Computed values

| Crystal | Symmetry | Functional | Remark | Magnetization M [μB per atom] |
|---|---|---|---|---|
| Mg8Cd8OTe3Se12 | C2 | HSEsol | - | 0.00 |
| In3AsS2 | Pmma | r2SCANh | - | 0.00 |
| TiAuAl2 | P4/mmm | r²SCAN | - | 0.00 |
| Rb6OBr4 | R-3c | r²SCAN | - | 0.00 |
| CaCu4Ga2 | I4/mmm | r²SCAN | - | 0.00 |
| MgRhBi2 | P-3m1 | r²SCAN | - | 0.00 |
| NdRh3Sb2 | C2/m | r²SCAN | 4f moments left out | 0.00 |
| SrGeSe2 | Pmc21 | HSE | - | 0.00 |